With HSE06 hybrid DFT, we obtain for the F_N–Mn_Ga pair in wurtzite gallium nitride (charge-state-specific ground-state geometry) (remark: it may have changed its form; a charge isn't stable at this strain; not checked against measurements) a CTL (+1/-1) referenced to the valence band edge, +2% in-plane biaxial strain on (001) of 2.965 eV.
Calculations on the reaction O-H* + BCl3 + NH3 → O-BCl2* + NH3·HCl (first ligand exchange) on (101) face of α-cristobalite (SiO2) bearing 4.9 single silanols (≡Si–OH) per square nanometre (slab area 1.63 nm² per cell) with r²SCAN+rVV10 yield a position of the slab's highest filled level on the vacuum scale prior to the reaction step of -8.31 eV and an E_LUMO − E_vac of the slab before reaction of -1.59 eV.
Calculations on the reaction Hf(NH3)Br4* → Hf(NH2)Br4* + H* on Hf/N-terminated HfN(100) with harmonic transition-state theory on optB88-vdW//rev-vdW-DF2 (remark: the same calculation in rev-vdW-DF2 missed its lab check on barriers; a much lower path may exist) yield a log10(k_f/s⁻¹) at 200 °C of -4.8, a log10(k_f/s⁻¹) at 300 °C of -1.9, a log10(k_f/s⁻¹) at 400 °C of 0.2 and a log10 of the reverse rate coefficient in s⁻¹ per surface site at 300 °C, for unit coverages of the reacting species of -8.4.
Calculations on oxygen interstitial close to the amorphous Al2O3/amorphous InGaZnO4 interface (z = 4.4 Å into a-InGaZnO4 (z = 0 at interface 1), nearest bonded atoms 2 O at q = +2, 2 Ga and 1 Zn at q = -2) with HISS (remark: one site in one model; a metastable level in HSE06; includes a wider rearrangement of the stack; the defect moves or rebonds away from this site; not converged with the cell's size; the same calculation in HSE06 missed its lab check) yield a Fermi level above the amorphous InGaZnO4 VBM at which charge states -1 and -2 have equal formation energy of 1.85 eV.
Calculations on the Si_Hf–Ta_Hf pair in baddeleyite-type hafnium oxide (charge state +1) with r2SCAN meta-GGA yield a QTAIM charge of a single Hf atom 4.6 Å away from the defect centre of 2.65 e.
With HSE06 hybrid DFT, we obtain for a Ge dangling bond (backed by two Ge and one O) with added SH near the interface of HfO2 on Ge(001) (0.3 Å into the Ge from interface 2, the lower (001) face of Ge against HfO2) (remark: one site in one model; the site was built around H, so may be tight; a lower structure may be missing; the passivant also bonds to other atoms; not checked against measurements) a binding energy of SH (positive for bound) referenced to the free SH radical, E_F at the valence-band maximum of Ge of 1.70 eV.
With DD-RSH-CAM, we obtain for Re_Pb in rock-salt lead sulfide (remark: this charge state isn't settled) a d_min(Re–S), q = +2 of 2.44 angstrom and a Re dopant offset from the lattice site at q = +2 of 0.00 angstrom.
Calculations on the reaction Cu(hfac)(cod)* → Cu(cyclo[CCH2CH2CHCHCH2CH2CH])(hfac)* + H* on Al-terminated θ-CuAl2(001) (cod: 1,5-cyclooctadiene, hfac: hexafluoroacetylacetonate) with optB88-vdW//rev-vdW-DF2 (remark: the same calculation in rev-vdW-DF2 missed its lab check; a lower path, on which other bonds change too, may exist; it probably has a faster way to split) yield an E_a,app (from the gas-phase reactant) of -1.94 eV.
With PW6B95-D3(BJ) on a saddle from the learned potential OrbMol-v2, we obtain for the reaction Rh(hfac)(CO)2 + N2H4 → Rh(NH2NH)(CO)2 + Hhfac in the gas phase (Hhfac: hexafluoroacetylacetone (enol), hfac: hexafluoroacetylacetonate) (remark: not checked against measurements; DFT didn't confirm this saddle) a relative electronic energy of the singlet TS for step 2 of 2 (separated reactants taken as zero) of 24.4 kJ/mol.
Calculations on an unsupported (01-11)-oriented slab of 6 cation layers from the P-3m1 hexagonal polymorph of La2O3 (3 × (O → 2 F) on every face per 55 Å² cell, 2×1 surface cell, indices w.r.t. the 3.9 × 3.9 × 6.1 Å cell) with r²SCAN+rVV10 (remark: not checked against measurements; the k-mesh can miss a band edge) yield an E_ea relative to the bulk conduction-band edge (mean of both sides) of 2.29 eV.
With RPBE ΔSCF on r²SCAN+rVV10 geometries, we obtain for an N atom (in C16H41HfN4, which has no bond to the surface; bonded to 2 C and Hf; one of 3 alike) of reacted Hf(NEt2)4 (turned into C16H41HfN4 (with H from the slab, with no bond to the surface)) on Ru(0001) fully covered with fcc-site H (adsorption density 0.63 nm⁻²) (remark: its lab check passed, but had no case like this; other products may be lower; the hole is probably overscreened in this small cell) a N 1s core-level binding energy (CLBE, Fermi-level reference, aligned to one measured peak) of 398.63 eV.
Calculations on the Al_Si–Be_Si pair in 4H-silicon carbide (4H polytype, charge 0, spin 1/2, on the hexagonal site of Si and the quasi-cubic site of Si, about Cs symmetry, nucleus: C with 1 Be at 1.74 Å, 2 Si at 1.85 Å and 1 Al at 2.08 Å, 3.05 Å from the atom with the most spin) with DD-PBE0 on HSE06 geometries (remark: the ground state is unsure; may be spin-contaminated) yield an atomic spin population (Voronoi partitioning) of -0.052 electrons.
Calculations on the Si3H8* → SiH3SiH2* + SiH3* step on Si-terminated C54 TiSi2(111) at an I pre-coverage of 5.9 nm⁻² (cell cross-section 1.36 nm^2) with harmonic transition-state theory on r²SCAN+rVV10//rev-vdW-DF2 (remark: the same calculation in rev-vdW-DF2 missed its lab check on clean surfaces' barriers; the layer has a lower arrangement that the search missed; the layer rearranges into a higher form than its reference, and a lower one may exist) yield a decadic logarithm of the reactive sticking coefficient at 300 °C in the absence of blocking by the layer of -13.2.
Calculations on the C_O–La_Zr pair in monoclinic zirconia (+3 charge state, on the oxygen site with 3 zirconium neighbors between 2.05 and 2.16 Å) with r2SCAN meta-GGA (remark: such values missed their lab check, which had only other elements) yield an initial-state Zr 3d core-level shift ΔE_B with respect to the perfect crystal for the atom at 2.7 Å from the defect centre of 0.60 eV, an initial-state Zr 3d core-level shift ΔE_B with respect to the perfect crystal for the atom at 3.2 Å from the defect centre of 0.78 eV and an initial-state Zr 3d core-level shift ΔE_B with respect to the perfect crystal for the atom at 3.3 Å from the defect centre of 0.40 eV.
With ωB97M-V//ωB97X-D3(BJ), we obtain for gaseous Ti(iPr)3 (name: triisopropyltitanium) (remark: not checked against measurements) an adiabatic electron affinity (AEA) for forming the rearranged anion of 0.46 eV.
With r²SCAN with a full core hole, we obtain for an O atom (neighbours Zn at 1.89 Å (which has 4 O), In at 2.13 Å (6 O), In at 2.19 Å (6 O), In at 2.23 Å (5 O)) in amorphous In-Zn mixed oxide with a molar In-to-Zn ratio of 5:1 (quenched, defect-free, sample ID 5, 1 eV broadening applied, energy calibrant: measured ZnO peak) (remark: not checked against measurements; a learned potential made the glass) an O K-edge XAS peak cross-section (1st of 2 peaks) of 1.15 Mb and a cross section at the 2nd of 2 maxima in the O K-edge NEXAFS of 0.87 Mb.
Calculations on the reaction RuF* → Ru* + F* on Ru/Si-terminated CsCl-type RuSi(110) precovered with 14.4 Ru per nm² (cell cross-section 0.97 nm^2) with RPBE//rev-vdW-DF2 (remark: this method puts whole depositions too far uphill; the surface itself rearranges; the program warned about an electronic state) yield a ΔE_r (each adsorbed species calculated separately) of 0.20 eV.
Calculations on the BBr2NH2···NH3 precursor complex on the gas-phase protolysis pathway to BBr(NH2)2 + HBr (spin-zero state) with PBE0-D3(BJ)//ωB97X-D3(BJ) (remark: not checked against measurements) yield a ΔH(298 K) relative to separated reactants of -49.0 kJ/mol.
With PBEsol on HSE06 geometries, we obtain for the N_O–Na_Zn pair in wurtzite zinc oxide (charge -1, spin 1/2, about C3v symmetry, nucleus: O with 3 Zn at 1.91 to 1.92 Å and 1 Na at 2.17 Å, 3.6 Å from the atom with the most spin, mean of 3 alike) an isotropic ¹⁷O HFCC of -0.26 MHz, an electron–nuclear dipolar coupling constant T for ¹⁷O (A∥ = A_iso + 2T) of -1.34 MHz, a ¹⁷O quadrupole coupling constant of 3.92 MHz and an atomic spin population (Voronoi partitioning) of 0.007 electrons.
Calculations on Mn_i in zinc-blende gallium arsenide (charge state +2, 5 unpaired electrons, free-carrier scattering neglected, defect concentration 1 × 10²⁰ cm⁻³) with PBEsol (partly with r²SCAN force constants) + T-matrix and Boltzmann transport (remark: the same calculation in r2SCAN missed its lab check on dopants that give free carriers; the defect's scattering is probably a little low; leaves out scattering by the defect's spin or reorientation) yield a mean phonon relaxation rate due to defect scattering at 0.5 THz of 0.014 ns⁻¹, a mean phonon relaxation rate due to defect scattering at 1 THz of 0.37 ns⁻¹, a mean phonon relaxation rate due to defect scattering at 1.5 THz of 6.1 ns⁻¹, a mean phonon relaxation rate due to defect scattering at 2 THz of 33 ns⁻¹, a mean phonon relaxation rate due to defect scattering at 3 THz of 39 ns⁻¹ and a mean phonon relaxation rate due to defect scattering at 4 THz of 120 ns⁻¹.
Calculations on solid Sr(C9H10BN6)2 (C9H10BN6 has SMILES c1cnn([BH-](n2cccn2)n2cccn2)c1) (molecular crystal, sp. gr. P21/c, Z(primitive) = 4) with r²SCAN+rVV10//rev-vdW-DF2 (remark: the same calculation in rev-vdW-DF2 missed its lab check on differences between like compounds) yield an enthalpy of sublimation at 298 K of 165.9 kJ/mol.
With r2SCAN meta-GGA, we obtain for Hf on Si's site next to a vacancy of N in β-Si3N4 [P63/m] (on the N site with 3 Si neighbours at a mean 1.73 Å, net spin 1 μB at charge +2 and 0 μB at charge +1) (remark: one charge is never the lowest (negative U); one vibration describes it poorly; one charge would lose its carrier to a band; such values missed their lab check) an effective phonon energy at charge +2, +2/+1 configuration coordinate of 21 meV, a Huang–Rhys factor on the q = +1 potential energy surface, starting from the q = +2 structure of 45, an effective phonon energy at charge +1, +2/+1 configuration coordinate of 34 meV and a free-to-bound emission linewidth at 0 K (electron capture in charge state +2) of 0.49 eV.
With DD-RSH-CAM, we obtain for Pt_Cd in ordered Mg0.75Cd0.25Te [P-43m] (chemically ordered alloy) a FWHM at 300 K of the luminescence from hole capture by a centre of charge -1 of 0.31 eV.
With HSE06 ΔSCF on r²SCAN+rVV10 geometries, we obtain for a C atom (in CH3; bonded to 3 H, and to Si of the surface) of reacted AlMe2Cl (split into CH3AlBrCl (with Br from the slab, with no bond to the surface) and CH3 (on Si)) on Si(100)-(2×1) with two Br atoms per dimer, one at each end (adsorption density 0.85 nm⁻²) (remark: not checked against measurements; other products may be lower) a C 1s XPS chemical shift vs. gas-phase Al(CH3)2Cl (its C bonded to 3 H and Al) of -1.28 eV.